LDA predicts that Pca2₁ ZrO₂ with 6.25% Al on cation sites, compensated by vacancies on 1.56% of O sites (zero stress, single Zr₃₀Al₂O₆₃ SQS, single domain, axis 1 ∥ long axis, axis 3 ∥ P (fluorite reference)) (remark: not checked against measurements; functionals disagree widely) has a d33 of -5.6 pm/V and a d33,f (clamped film, along c) of -8.21 pm/V. one-shot HSE06 on r2SCAN+rVV10 orbitals and geometries predicts that a free-standing (010) film of 6 cation layers cut from monoclinic (P21/c) HfO2 (with 2 × (O added as a peroxide) on each face per 26 Å² cell) (remark: not checked against measurements; the k-mesh can miss a band edge) has an IP (average of both sides) of 8.66 eV, an EA (average of both surfaces) of 3.19 eV and a calculated band gap (counting any surface states) of 5.47 eV. r2SCAN on r2SCAN+rVV10 geometries gives one Ne atom in bond-switching model of amorphous SiO₂ at normal density (at one supercell's bottleneck, ringed by 7 Si and 7 O atoms and centred 2.41 Å from the nearest atom of the empty host, with a closest Ne–O contact of 2.49 Å) (remark: the same calculation in r2SCAN+rVV10 missed its lab check on average over such films; the glass is a bond-switching model) a permeation activation energy E_P (maximum along the most favorable pathway through the glass, measured from the free gas) of 0.20 eV and a diffusion energy barrier ΔE_diff (top of the easiest pathway through the glass, with the lowest-energy site as zero) of 0.28 eV. HSE06 at r2SCAN's lattice gives silicon on the nitrogen site (Si_N) in beta-Si₃N₄ (+2 charge state, C1 symmetry, close to C3) a bond length r(Si–N) in the defect centre of 1.879 Å. CCSD(T)//ωB97X-D3(BJ) predicts that the dissociation of AlH₂(OH₂) into AlH(OH₂) and H in the gas phase (remark: not checked against measurements; a structure keeps a stray imaginary mode) has a D_0 of 2.28 eV. LAK predicts that hexagonal Bi₂Nb₃S₆ in P6₃/mcm (crystal structure from r2SCAN) has an average carrier speed at the Fermi level of 4.16 ×10⁵ m/s. HSE06 gives a defect pair of silicon at the gallium position and an indium vacancy (Si_Ga–V_In) in CuAu-type In₀.₅Ga₀.₅As (ordered alloy, lowest-energy configuration for each charge state) (remark: not checked against measurements) an algebraically smallest eigenvalue of P_ij, the elastic dipole tensor, in the 0 charge state (positive if the crystal expands) of -14.8 eV, an intermediate eigenvalue of the elastic dipole tensor in charge state 0 (positive for lattice expansion) of -12.2 eV and a P_1 in the 0 charge state (elastic dipole principal values ordered P_1 ≥ P_2 ≥ P_3, positive for dilatation of the crystal) of -5.3 eV. ωB97M-V//ωB97X-D3(BJ) gives the gas-phase ion-pair formation e⁻ + TeCl4 → TeCl3⁺ + Cl⁻ + e⁻ (remark: not checked against measurements) a thermochemical reaction threshold ΔE(0 K) of 6.66 eV.